First-principles data

crystal; space group; system; method; remark; magnetic moment per atom [μ_B/atom]
MnSb; P63/mmc; (10-10) surface, 13.8 Å film; r²SCAN; -; 1.74
KMnFeAs2; Cmme, No. 67; (110) slab, 9.7 Å film; GGA-PBEsol; -; 0.69
FeCo2; P-3m1, No. 164; -; GGA-PBEsol; -; 1.88
Co3Au; Pm-3m, No. 221; -; GGA-PBE; -; 1.31
Sc2V; P-6m2; -; GGA-PBEsol; -; 0.24
CoAgCu; P3m1; (11-20) surface, 6.6 Å film; r²SCAN; not the ground state; 0.65
MnCoP; Pnma, No. 62; (010) slab, 3.4 Å film; r²SCAN; -; 1.63
Fe4Co6AlGa; I4/mmm, No. 139; -; GGA-PBE; -; 1.63
TiClF; P63/mmc; (11-20) surface, 8.1 Å film; r²SCAN; -; 0.33
MnFeTe2; P-3m1, No. 164; (10-10) slab, 3.5 Å film; AM05; -; 1.54
L11 NiCu; R-3m, No. 166; (11-20) slab, 7.4 Å film; GGA-PBEsol; -; 0.19
ilmenite CoTiO3; -; -; DFT-LDA; -; 0.60
La2FeAlO6; R-3, No. 148; -; HSEsol; not the ground state; 0.50
MoCoSi; F-43m; -; GGA-PBE; -; 0.25
Ru2FeSn; Fm-3m; (110) surface, 6.5 Å film; GGA-PBE; -; 0.92
Pd; -; (001) film, about 14 Å thick, with Cu for the outermost Pd; GGA-PBE; doubtful; 0.17
face-centered cubic Co; -; (111) slab, 6.1 Å film; GGA-PBEsol; -; 1.66
1T-VTe2; P-3m1; -; HSEsol; -; 0.45
Fe2PtPd; Pmmm, No. 47; -; GGA-PBEsol; -; 1.64
Fe4Ni; C2/m, No. 12; (100) slab, 5.7 Å film; GGA-PBE; -; 2.34
MnBi2Te4; R-3m; sheet, 1 layer; vdW-DF-cx; -; 0.71
NbVO4; Cmmm, No. 65; -; GGA-PBEsol; -; 0.30
delafossite EuCuO2; -; (11-20) slab, 3.7 Å film; GGA-PBE; -; 1.50
CoNi2; -; (0001) film, about 12 Å thick ({111} on the underlying cubic axes), with Ru for the outermost Ni; GGA-PBEsol; -; 0.63